According to ωB97M-V//ωB97X-D3(BJ), the fragmentation of gaseous SeCl(SH)⁺ to Se(SH)⁺ and a neutral Cl atom (remark: not checked against measurements; a ground state's spin is unsure) has a 0 K dissociation energy of 2.53 eV.

At the r2SCAN-D4//ωB97X-D3(BJ) level, the gas-phase ion-pair formation e⁻ + cyclopentanone → C5H7O⁺ (SMILES O=C1[CH]CCC1) (rearranged) + H⁻ + e⁻ (remark: not checked against measurements) shows a thermochemical onset at 0 K of 10.66 eV.

At the HSE06 on r2SCAN+rVV10 geometries level, Be in place of Ga at the 180° domain wall on (10-10) in wurtzite GaN (the zigzag inversion boundary IDB*, charge -1, one defect per 99 Å² of wall) (remark: not checked against measurements; uncorrected for its images' field, which can attract the wall) shows an E$_{b}$ to the domain wall (positive if attractive) of 0.152 eV and a defect energy offset between the two domains, magnitude of 0.000 eV.

According to r2SCAN-D4//ωB97X-D3(BJ), the dissociation of gaseous SnCl into Sn and Cl atoms (remark: not checked against measurements; an atom's spin-orbit lowering may be too small) has a bond dissociation energy at 0 K of 3.96 eV.

At the r2SCAN+rVV10 level, Au_4 on clean GaN(10$\bar{1}$0) (lowest-energy 2D structure, lying flat) shows a shortest Au-Au distance in the cluster of 2.57 Å, a minimum distance to surface N atoms of 2.14 Å, a cluster net charge from Bader analysis of -0.27 e, a μ$_{spin}$(cluster), Hirshfeld of 0.0 μ_B and a cluster–substrate binding energy excluding the relaxation of the detached cluster (positive = bound) of 5.76 eV.

At the CCSD(T)//ωB97X-D3(BJ) level, the gas-phase dissociative electron attachment e⁻ + WO2Br → WOBr⁻ + O (remark: not checked against measurements; some of this molecule's thresholds have a large triples correction; a ground state's spin is unsure) shows a thermochemical onset at 0 K of 5.19 eV.

According to DFT (PBEsol), perovskite SrTiO$_{3}$:Zr (1 Zr_Ti per 4 f.u.) ((111) film clamped to the lattice of SrRuO3, space group P1, pseudocubic axes a ≤ b ≤ c, single domain at 0 K and fixed strain) (remark: the same calculation in r2SCAN+rVV10 missed its lab check; for one orientation of the dopants; seems to include a switch that may be irreversible; the cell is polar, so this may be a frozen ferroelectric's response; omits the quantum motion that keeps real SrTiO3 non-polar) has an effective out-of-plane k value over ±1 MV/cm of 165, an induced polarization along the film normal at E = 1 MV/cm (stiffer bias polarity) of 8.08 μC cm⁻² and an out-of-plane energy storage density at 1 MV/cm (stiffer polarity) of 3.72 J/cm³.

According to rev-vdW-DF2, the band of the scissor of PH2 bonded to Si (one mode per cell) at the reacting site after the step PH3(g) → PH2* + H* (at the two atoms of one dimer (bare Si and bare Si)) on adsorbate-free Si(001)-(2x1) (lateral cell size 2.4 nm²) (remark: not checked against measurements; the product may have lower forms) has an infrared intensity per cell for polarization perpendicular to the surface of 1.7 km/mol.

According to transition-state theory on HSE06-D3(BJ)//r2SCAN+rVV10, the reaction Cl* + H* → HCl(g) (recombinative desorption) at an atom of a step's edge and a top atom bonded to it (Si-Cl and C-H) on otherwise hydrogen-terminated 4H-SiC(000$\bar{1}$) surface with steps one bilayer high (2.62 nm² slab cell) (remark: r2SCAN+rVV10 missed its lab check on barriers; the products lie above the transition state; the saddle may be that of another motion) has a decadic logarithm of the kinetic constant for passing over the barrier, k in s⁻¹, at 1100 °C of 1.8, a decadic logarithm of the kinetic constant for passing over the barrier, k in s⁻¹, at 1350 °C of 3.9 and a decadic logarithm of the kinetic constant for passing over the barrier, k in s⁻¹, at 1600 °C of 5.5.

According to r2SCAN+rVV10, the reaction SiH2Cl* → SiHCl* + H* (decomposition of an adsorbed fragment; the group's H moves to a surface Si atom that is two bonds from its site, and its Si atom bonds to a surface Ge atom that is two bonds from its site) at the two atoms of one dimer (Si-SiH2Cl and Si-Cl) on otherwise clean Si$_{0.5}$Ge$_{0.5}$(001)-(2×1) strained to the Si lattice constant (−2.0%) (2.36 nm² slab cell) (remark: one random arrangement of the alloy; the saddle may be that of another motion) has a d(H–Si) at the TS (bond formed) of 1.51 Å, a d(Si–Ge) at the TS (bond formed) of 4.79 Å, a transition-state interatomic distance of the Si–H bond broken in the reaction of 3.10 Å and a lower bound on the imaginary vibrational wavenumber of the transition state of 24 cm⁻¹.

According to r2SCAN+rVV10, wurtzite AlN doped with 50% In on the cation sites (unstressed, disorder represented by a single Al$_{24}$In$_{24}$N$_{48}$ quasirandom cell) (remark: this method missed its lab check) has a square of the thickness-mode electromechanical coupling factor k$_{t}$ of 5.6 %.

According to r2SCAN on HSE06 geometries, As on Si's site next to interstitial H in α-quartz SiO2 (P3221) (charge +1, spin 1/2, about C1 symmetry, nucleus: O with 1 Si at 1.66 Å and 1 As at 1.71 Å, 1.71 Å from the atom with the most spin) (remark: this charge is never the stable one; in a test radical the isotropic part was over 25% off the all-electron value) has an isotropic hyperfine interaction with the oxygen-17 nucleus of -44.6 MHz and an anisotropic ¹⁷O hyperfine coupling constant b (A∥ = a + 2b) of -20.3 MHz.

At the HSE06 on r2SCAN geometries level, an O atom (bonded to 2 In and 1 Ga at 1.82 to 2.11 Å) in amorphous multicomponent oxide with In, Ga and Zn cations in a mole ratio of 2:2:1 (defect-free, melt-quenched sample 3) (remark: such values missed their lab check; a learned potential made the glass) shows a ¹⁷O C_Q of 5.37 MHz.

At the r2SCAN + defect scattering theory level, the Si self-interstitial (Si$_{\mathrm{i}}$) in cubic CoSi (P2$_{1}$3) (displacing one Co atom from its lattice site) (remark: not checked against measurements; only the initial slope, as a whole at.% may add far less; may not be converged with the cell's size; less reliable, as a host atom has left its site) shows a residual resistivity per atomic percent in the dilute limit of 1850 μΩ cm per at.%.

At the B2GP-PLYP-D3(BJ)//ωB97X-D3(BJ) level, gaseous W(NH2)2 (name: diamidotungsten) (remark: not checked against measurements; a ground state's spin is unsure; spin-contaminated) shows an EA_v of 0.62 eV.

According to rev-vdW-DF2, an adsorbate layer of OH on RuAl(100) with Al termination (simulation cell of 1.07 nm² in the surface plane) (remark: not checked against measurements) has an adlayer formation energy per adsorbate at 0.9/nm², with gaseous H$_{2}$O and H$_{2}$ as reference states of -1.37 eV, an adlayer formation energy per adsorbate at 3.7/nm², with gaseous H$_{2}$O and H$_{2}$ as reference states of -1.54 eV, an adlayer formation energy per adsorbate at 5.6/nm², with gaseous H$_{2}$O and H$_{2}$ as reference states of -1.54 eV, an adlayer formation energy per adsorbate at 7.4/nm², with gaseous H$_{2}$O and H$_{2}$ as reference states of -1.44 eV and an adlayer formation energy per adsorbate at 14.9/nm², with gaseous H$_{2}$O and H$_{2}$ as reference states of -1.16 eV.